PBE0-D3(BJ)//ωB97X-D3(BJ) gives gaseous Ir(NH2)2⁺ (triplet, cation of: diamidoiridium) (remark: the singlet is spin-contaminated, so the true gap is probably about twice this; a ground state's spin is unsure) a singlet–triplet electronic energy gap (E$_{S}$ − E$_{T}$) of 0.09 eV.
r²SCAN with semicore states predicts that an O atom (bonded to 1 In and 3 Zn at 1.97 to 2.14 Å) in amorphous indium gallium zinc oxide with an atomic ratio of In:Ga:Zn = 2:1:3 (defect-free, quenched sample 2) (remark: such values missed their lab check; a learned potential made the glass; the sign means little, as η is near 1) has a ¹⁷O quadrupole coupling constant (C_Q) of 2.69 MHz.
HSE06 + one-dimensional multiphonon theory predicts that Sb on N's site in wurtzite GaN in P63mc (net spin 1 μB at charge +3 and 2 μB at charge +2) (remark: the spin is unsure; a lower electronic state was found; one vibration describes it poorly; the repulsion is overstated; such values missed their lab check badly, and real capture can be far faster) has a hole-capture cross section of the +2 charge state at 300 K, direct multiphonon process of 2.9e-23 cm², a hole-capture cross section of the +2 charge state at 450 K, direct multiphonon process of 3.8e-21 cm², a hole trapping coefficient at 300 K via direct multiphonon emission, trap charge state +2 prior to capture of 2.9e-16 cm³/s and an activation energy of the hole capture cross section near 300 K for charge state +2 of 0.37 eV.
CCSD(T)//ωB97X-D3(BJ) predicts that electron-impact ion-pair formation from gas-phase NH$_{3}$ giving NH$_{2}$⁺ and H⁻ (remark: not checked against measurements) has a thermodynamic threshold energy at 0 K of 14.94 eV.
PBE0-D3(BJ)/SMD//B3LYP-D4 with 12 explicit outer waters gives the aqueous equilibrium [WO2(OH)2(H2O)2] + C2H5NO2 ⇌ [WO2(C2H4NO2)(OH)(H2O)] + 2 H2O (ligand, in any protonation state: acetohydroxamate) (remark: not checked against measurements, and ωB97M-V/SMD's mean absolute error on binding constants is 1.8 log units) a decadic logarithm of K$_{eq}$ at 25 °C of 7.2.
DFT-HSE06 gives $\mathrm{B_{O}}$ in alpha-Ga$_{2}$O$_{3}$ in #167 (remark: an unsure finite-size correction; the host's gap may be too narrow) an E(+3/+5) - E$_{VBM}$ of 2.08 eV and an E$_{CBM}$ - E(+3/+5) of 2.56 eV.
RPBE gives $\mathrm{O_{N}}$ in rock salt NZr in #225 (remark: not checked against measurements) an isotropic elastic dipole (positive for lattice expansion) of 1.0 eV.
DFT (LDA) gives orthorhombic Pca2₁ HfO$_{2}$ ((001) film at +3% biaxial strain) (remark: not checked against measurements) a lattice constant a of 5.338 Å, a unit-cell parameter b of 5.127 Å and a cell parameter c of 4.907 Å.
DFT-PBEsol gives the band of the symmetric As-Cl stretch of Cl bonded to As (one mode per cell) at the reacting site after the step AsCl3(g) → AsCl2* + Cl* (at the two atoms of one dimer (bare Si and bare Si)) on otherwise Cl-terminated Si(001)-2×1 (2.4 nm² cell) (remark: not checked against measurements; the product may have lower forms; rough, from few k-points) a total in-plane IR intensity per cell (both components added) of 12 km/mol.
r²SCAN-D4//ωB97X-D3(BJ) predicts that the gas-phase ion-pair formation e⁻ + AlMe2(OiPr) → AlMe(OiPr)⁺ + CH3⁻ + e⁻ (remark: not checked against measurements) has a thermodynamic threshold energy at 0 K of 9.77 eV.
RPBE predicts that $\mathrm{N_{C}}$ in cubic CTi (remark: not checked against measurements) has an Ω$_{rel}$ of -1.3 Å3, a dE_f/dε for biaxial strain in the (001) plane, tension positive of 29 meV/% and a slope of defect formation energy vs. axial tensile strain, uniaxial stress in the [100] direction of 12 meV/%.
RPBE//r²SCAN+rVV10 predicts that the reaction Co* + 2 Cl* + H2(g) → Co vacancy + CoHCl(g) + HCl(g) at a top Co atom (originally bonded to 5 Cl) on CoCl2(10-14) (1.49 nm² cell) (remark: r2SCAN+rVV10 missed its lab check on which materials etch; a structure isn't fully relaxed) has an overall reaction energy, normalized per atom removed of 2.47 eV.
transition-state theory on r²SCAN+rVV10 predicts that the reaction Ge-S + H2O → Ge-OH + H-S of one molecule with one Ge-S bond in vitreous GeS$_{2}$ (at one 2.23 Å bond picked as typical, with the attacked Ge bonded to 4 S, and the leaving S to 2 Ge at an angle of 109° to the bond) (remark: not checked against measurements; a learned potential made the glass; other bonds change too; includes the molecule's move from another atom, where it may react more easily; rough, as the saddle's unstable mode wasn't resolved; no tunnelling or back reaction) has a log₁₀ A (pre-exponential factor A in s⁻¹, with zero-point correction, 25 °C) of 13.3, a log₁₀ k (k in s⁻¹, from the reactant complex, 400 °C) of 4.9, a log₁₀ A (pre-exponential factor A in s⁻¹, with zero-point correction, 400 °C) of 12.6, a log₁₀ k (k in s⁻¹, from the reactant complex, 900 °C) of 7.9 and a log₁₀ A (pre-exponential factor A in s⁻¹, with zero-point correction, 900 °C) of 12.4.
r²SCAN+rVV10 gives wurtzite Al0.67Sc0.33N with Mg on 4.17% of the cation sites and O on 4.17% of the anion sites (stress-free, one quasi-random Al30Sc16Mg2N46O2 cell, uniform polarization reversal through the layered hexagonal structure) (remark: this method missed its lab check; real films switch at far lower fields) a forward intrinsic coercive field (maximum-slope estimate from the switching path) of 10.4 MV/cm and an intrinsic coercive field from max. dE/dP along the path, backward switching of 10.4 MV/cm.
r²SCAN+rVV10 predicts that the reaction In(C2H5)2* + F* → In vacancy + InF(C2H5)2(g) at a top In atom (originally bonded to 3 O and 3 F) on fluorinated (111) surface of cubic bixbyite In$_{2}$O$_{3}$, 3.4 F atoms/nm² (1.78 nm² cell) (remark: not checked against measurements; a state may be metastable) has an energy change on desorption of the etch product of 2.52 eV.
HSE06 ΔSCF on r²SCAN+rVV10 geometries gives a C atom (bonded to 3 H and Si; one of 3 alike) of intact adsorbed SiMe3(OMe) on amorphous Al2O3 with 7.2 OH per nm² (coverage 0.90 per nm²) (remark: not checked against measurements; one small patch, and a learned potential made the glass; the surface is metastable, as it has a lower form) a core-level C 1s binding-energy shift (relative to C bonded to 3 H and Si in gaseous SiMe3(OMe)) of 0.05 eV.
scalar-relativistic LDA predicts that the Ir + Pt system (two neutral atoms in free space) (lowest electronic state found, spin-unrestricted) (remark: unlike r2SCAN's) has a net number of unpaired electrons at 1.6 Å of 1.
r²SCAN+rVV10 predicts that HfCl$_{4}$ adsorbed on the (0001) face of β-Si$_{3}$N$_{4}$ carrying 6.0 × 10¹⁴ cm⁻² OH and 6.0 × 10¹⁴ cm⁻² NH (coverage 0.67 per nm², intact) (remark: not checked against measurements; the surface is metastable, as it has a lower form; a bond of the surface opens) has an electronic adsorption energy ΔE$_{ads}$, exothermic negative of -1.46 eV.
r²SCAN+rVV10 predicts that one CO molecule in H$_{12}$Si$_{108}$ model of a-Si:H with 10% H (at one cell's lowest site, centred 2.88 Å from the nearest atom of the undisturbed glass, closest contact C to Si 2.62 Å, at rest) (remark: a learned potential made the glass; for the intact gas, which may also react with the glass) has a highest harmonic frequency of the guest (host atoms fixed) of 1980 cm⁻¹, a 2nd highest guest harmonic frequency in the frozen-host approximation of 270 cm⁻¹, a rigid-host harmonic frequency ω of guest mode 3 (in descending order of frequency) of 190 cm⁻¹, a 4th highest guest harmonic frequency in the frozen-host approximation of 170 cm⁻¹, a 5th highest guest harmonic frequency in the frozen-host approximation of 120 cm⁻¹ and a 6th highest guest harmonic frequency in the frozen-host approximation of 80 cm⁻¹.
DFT-PBEsol predicts that zinc- and zirconium-codoped wurtzite Al$_{0.75}$Sc$_{0.25}$N, with 8.33% and 8.33% of cation sites occupied, respectively (stress-free, one quasi-random Al28Sc12Zr4Zn4N48 cell) has a v$_{L}$ along c at constant D of 7.90 km s⁻¹.
scalar-relativistic r²SCAN gives the He + Pb system (two neutral atoms in free space) (lowest electronic state found, spin-unrestricted) a ⟨S²⟩ value at R = 2.4 Å of 2.00 and a ⟨S²⟩ value at R = 2.6 Å of 2.00.
rev-vdW-DF2//r²SCAN+rVV10 gives the reaction Si-H* + PH3 → Si-PH2* + H2 on H-terminated Si$_{0.5}$Ge$_{0.5}$(100)-(2×1) (one H per dimer atom) (1.22 nm² cell) (remark: r2SCAN+rVV10 missed its lab check on barriers; one random arrangement of the alloy) a surface reaction barrier starting from the adsorbed state of 2.00 eV and an apparent activation energy relative to the separated reactants of 1.78 eV.
ωB97M-V without VV10//ωB97X-D3(BJ) gives gaseous ZnEt2(OH2) (name: aquadiethylzinc) (remark: not checked against measurements) a static isotropic electronic polarizability α$_{iso}$ of 12.9 Å3.
CCSD(T)//ωB97X-D3(BJ) gives the gas-phase dissociative electron attachment e⁻ + In(allyl)Me → In(allyl)⁻ + CH3 (remark: not checked against measurements) a thermodynamic threshold energy at 0 K of 0.61 eV.